First-principles data

According to LDA, BiIn2GaO6 (R3) has a volume of 12.2 Å³ per atom.

In experiments on WS2 (P63/mmc), the Young's modulus is 302.4 GPa (monolayer). At the LDA level, 2H-WS2 shows a shear modulus (Hill average) of 56.28 GPa, a Young's modulus (Hill average) of 134.6 GPa, an elastic constant C11 of 267.3 GPa, an elastic constant C12 of 58.17 GPa and an elastic constant C13 of 15.82 GPa.

According to PBE0@PBE, KAsO2 (Pbcm) has a computed band gap of 5.79 eV.

At the GGA-PBEsol level, ordered HfGe0.5Si0.5O4 (I-4) shows an elastic constant C33 of 356.3 GPa, an elastic constant C44 of 84.35 GPa, a Poisson's ratio (Hill average) of 0.315, a longitudinal speed of sound in a polycrystal of 6.854 km/s, a transverse speed of sound in a polycrystal of 3.566 km/s and an elastic Debye temperature of 553.2 K.